First-principles data

Within r²SCAN+U, Zn16TiW7O32 [No. 1] (non-spin-polarized) is found to have a theoretical density of 6.39 g/cm3.
Within DFT (r2SCAN), TlCuZrTe3 [No. 63] is found to have a theoretical density of 7.12 g/cm3, an energy relative to competing phases of -9 meV per atom and an E_coh of 3.77 eV atom⁻¹.
LuPt [No. 62] was studied in DFT (r2SCAN), where its theoretical density equals 14.85 g/cm3, its energy relative to competing phases equals -84 meV per atom, its E_coh equals 6.39 eV atom⁻¹ and its electronic density of states at the Fermi level N(EF) equals 0.52 per eV per atom.
Cu3Nb2O8 [P-1] was studied in DFT-PBEsol, where its theoretical density equals 5.64 g/cm3 and its energy relative to competing phases equals 65 meV per atom.
SrPd6As4 [No. 187] was studied in DFT (r2SCAN), where its theoretical density equals 8.96 g/cm3, its energy relative to competing phases equals 51 meV per atom, its E_coh equals 3.99 eV atom⁻¹ and its electronic density of states at the Fermi level N(EF) equals 0.51 per eV per atom.
Zr6Rh7Ga16 [Fm-3m] was studied in DFT-PBEsol, where its theoretical density equals 8.63 g/cm3, its energy relative to competing phases equals 34 meV per atom and its electronic density of states at the Fermi level N(EF) equals 0.65 per eV per atom.
Within DFT (r2SCAN), CeNi2Si3 [No. 139] is found to have a theoretical density of 6.15 g/cm3, an energy relative to competing phases of 60 meV per atom, an E_coh of 5.22 eV atom⁻¹ and an electronic density of states at the Fermi level N(EF) of 0.45 per eV per atom.
double perovskite Sr2LuRuO6 was studied in DFT (r2SCAN), where its theoretical density equals 6.81 g/cm3, its energy relative to competing phases equals -43 meV per atom and its E_coh equals 5.87 eV atom⁻¹.
Y7HgZr8N16 [No. 2] was studied in DFT-PBEsol, where its theoretical density equals 7.15 g/cm3, its energy relative to competing phases equals 87 meV per atom and its electronic density of states at the Fermi level N(EF) equals 0.25 per eV per atom.
BiSbTe3 [R3m] was studied in r²SCAN+rVV10, where its theoretical density equals 6.95 g/cm3, its energy relative to competing phases equals 2 meV per atom and its E_coh equals 2.74 eV atom⁻¹.
Sc2GeO5 [C2/c] was studied in DFT (r2SCAN), where its theoretical density equals 3.97 g/cm3, its energy relative to competing phases equals -7 meV per atom and its E_coh equals 6.39 eV atom⁻¹.
Er2ZnS4 [No. 227] was studied in r²SCAN+rVV10, where its theoretical density equals 5.51 g/cm3.
Within B3LYP, Si15CS32 [I-4] is found to have a theoretical density of 2.15 g/cm3 and an energy relative to competing phases of 119 meV per atom.
Experimentally, ZnTiO3 (R-3) has a density of 5.12 g/cm³ (298 K). LiNbO3-type zinc metatitanate [No. 161] was studied in DFT (r2SCAN), where its theoretical density equals 5.22 g/cm3, its energy relative to competing phases equals 35 meV per atom and its E_coh equals 5.56 eV atom⁻¹.
Within DFT (r2SCAN), Fe5Ir3 [Cmmm] is found to have a theoretical density of 13.47 g/cm3, an energy relative to competing phases of 10 meV per atom, an E_coh of 5.75 eV atom⁻¹ and an electronic density of states at the Fermi level N(EF) of 0.30 per eV per atom.
Rh3InSnSe2 [No. 166] was studied in DFT (r2SCAN), where its theoretical density equals 8.85 g/cm3, its energy relative to competing phases equals -3 meV per atom and its E_coh equals 4.37 eV atom⁻¹.